Simulation summary

a-InGaZnO4, O atom (bonded to 1 In, 1 Ga and 1 Zn; 2.72 Å from the defect) at an O vacancy holding one H (charge +1; as H on metal; the missing O was bonded to 1 In, 1 Ga and 1 Zn; nearest metals Ga at 2.0 Å, In at 2.3 Å, Zn at 2.5 Å, Ga at 2.8 Å and Ga at 3.2 Å) by LAK on r²SCAN geometries (remark: such values missed their lab check; a learned potential made the glass) → electric quadrupole coupling constant C_Q of the O-17 nucleus 5.79 MHz